formula & space group & case & experiment & theory & remark & result \\
\hline
SrCuZnGa & R3m & - & - & r2SCAN+rVV10 & - & electronic density of states near the Fermi level (within about 0.2 eV) 0.553 states/eV per atom; Fermi-surface average of v$_{F}$ 5.106 10⁵ m/s \\
Zr3CN2 & P-3m1 & on the lattice of Ti3CN2 & - & r²SCAN & - & c-axis resistivity scaling figure of merit (ρ$_{0λ}$) 7.238 10⁻¹⁶ Ω m² \\
Ga2AsSb & R-3m & - & - & PET-OMAD-S (machine-learned potential) & - & C$_{44}$ 31.74 GPa; ν$_{VRH}$ 0.345; longitudinal sound velocity v$_{l}$ (polycrystalline) 3.775 km s⁻¹; transverse wave speed c$_{T}$ in a polycrystalline solid 1.835 km s⁻¹; θ$_{D}$^el 222.9 K \\
Heusler Co$_{2}$MnSb & - & at 3 GPa & - & r2SCAN+rVV10 & - & total magnetic moment per atom 1.50 μB/atom \\
cubic rubidium hexafluorotantalate(V) & Fm-3m, #225 & +1% [001] uniaxial strain & - & HISS & - & theoretical minimum direct energy gap 9.883 eV \\
rhombohedral Ca$_{2}$LaN$_{2}$ & R-3m, #166 & - & - & LDA & - & electronic density of states near the Fermi level (within about 0.2 eV) 0.234 states/eV per atom \\
orthorhombic tin monotelluride & Pnma, #62 & at 2 GPa & SnTe (NaCl type, Fm-3m) at ambient pressure: band gap 0.18 eV (300 K) & HSE & doubtful & theoretical minimum direct energy gap 0.763 eV \\
tetragonal HfV$_{2}$WO$_{10}$ & P4, #75 & - & - & r²SCAN & - & V/N 13.4 Å^3/atom \\
rhombohedral La$_{2}$Sc$_{2}$InN$_{5}$ & R3m, #160 & - & - & GGA-PBEsol & - & lowest q = 0 optical phonon frequency ν$_{opt}$ (minus sign if imaginary) -97.10 cm^-1 \\
rhombohedral GaAl$_{6}$P$_{4}$As$_{3}$ & R3m, #160 & - & - & GFN1-xTB (tight binding) & - & V/N 21.6 Å^3/atom \\
L10 iron platinum & P4/mmm, #123 & under uniaxial strain of +3% in the [100] direction, other dimensions fixed & - & r2SCAN-L & - & theoretical band gap 0.00 eV \\
Rb3Na2I5 & Immm & - & - & GGA-PBEsol & - & V/N 40.1 Å^3/atom \\
tetragonal Ag$_{2}$ZnO$_{4}$ & I4$_{1}$/a, #88 & fixed Ag$_{2}$CdO$_{4}$ cell & - & r²SCAN & - & average nearest-neighbor distance 2.044 angstrom; Zn-site bond length averaged over the 8 nearest neighbours 2.414 angstrom \\
Ca3InAsO3 & P63/mmc & - & - & LDA & - & formation energy per atom -1.78 eV/atom \\
monoclinic Cs$_{3}$RbAu$_{2}$P$_{2}$ & Pm, #6 & biaxial ε$_{∥}$ = +1.5%, (001) plane & - & r2SCAN0 & - & theoretical band gap 2.22 eV \\
trigonal Zr$_{3}$S$_{4}$Te$_{2}$ & P3m1, #156 & biaxial ε$_{∥}$ = -3%, (0001) plane & - & LAK & - & electronic density of states near the Fermi level (within about 0.2 eV) 0.254 states/eV per atom \\